Task: estimate the ωB97X-D3(BJ) result for gaseous HfCpF3⁻ (doublet, anion of: (cyclopentadienyl)trifluorohafnium) (remark: the ion is at best metastable).
Answer: minimum F-Hf-F angle 86 deg and largest ∠F–Hf–F 138 deg